DFT results

## Ru6Ga5Ge (Cmmm)
isotropic Eliashberg theory in r2SCAN results
isotropic Eliashberg T$_{c}$ (r2SCAN, SOC-corrected where applicable): 4.4 K

## Ti10Ge3As3 (P-62m)
isotropic Eliashberg theory in r2SCAN results
isotropic Eliashberg T$_{c}$ (r2SCAN, SOC-corrected where applicable): 0.2 K

## Y2Cu2Si3 (Cmcm)
isotropic Eliashberg theory in r2SCAN results
isotropic Eliashberg T$_{c}$ (r2SCAN, SOC-corrected where applicable): 0.0 K

## monoclinic ScZr$_{4}$N$_{4}$ (C2/m), spin-orbit: if heavy
isotropic Eliashberg theory in r2SCAN results
isotropic Eliashberg T$_{c}$ (r2SCAN, SOC-corrected where applicable): 5.9 K

## orthorhombic Y$_{3}$AsSe$_{2}$ (Immm)
isotropic Eliashberg theory in r2SCAN results
isotropic Eliashberg T$_{c}$ (r2SCAN, SOC-corrected where applicable): 0.2 K

## Ti3SiC2 (P63/mmc)
isotropic Eliashberg theory in r2SCAN results
isotropic Eliashberg T$_{c}$ (r2SCAN, SOC-corrected where applicable): 0.2 K

## LaPd (Cmcm)
isotropic Eliashberg theory in r2SCAN results
isotropic Eliashberg T$_{c}$ (r2SCAN, SOC-corrected where applicable): 0.3 K

## trigonal Zr$_{2}$O (P312)
isotropic Eliashberg theory in r2SCAN results
isotropic Eliashberg T$_{c}$ (r2SCAN, SOC-corrected where applicable): 3.6 K

## TaNbB (Cmcm), spin-orbit: if heavy
Eliashberg theory (on r2SCAN's linear response, with PBEsol's spin-orbit correction) results
isotropic Eliashberg T$_{c}$ (r2SCAN, SOC-corrected where applicable): 0.4 K
anisotropic Migdal–Eliashberg critical temperature T$_{c}$ (r²SCAN, SOC-corrected where applicable): 0.5 K
electron-phonon coupling constant λ: 0.40
ω$_{log}$ (r2SCAN, with any SOC correction): 22.1 meV
electronic heat capacity coefficient calculated with r2SCAN, after any correction for spin-orbit interaction: 5.63 mJ/(mol K²)
London magnetic penetration depth of the defect-free crystal (r2SCAN plus any SOC correction): 42 nm

## tetragonal Nb$_{2}$Si (I4/mcm)
isotropic Eliashberg theory in r2SCAN results
isotropic Eliashberg T$_{c}$ (r2SCAN, SOC-corrected where applicable): 0.3 K

## tetragonal Zr$_{2}$Si (I4/mcm)
isotropic Eliashberg theory in r2SCAN results
isotropic Eliashberg T$_{c}$ (r2SCAN, SOC-corrected where applicable): 0.0 K